Computed values

Q: What does HISS+SOC give for AtIBr2 (Cmc21)?
A: The calculated E$_{g}$^dir is 1.727 eV.

Task: estimate the PET-MAD-S 1.6+D3(BJ) (machine-learned potential) result for ScSiSe3 (R-3) (+3% biaxial strain in the (0001) plane).
Answer: cell volume per atom 25.2 Å^3/atom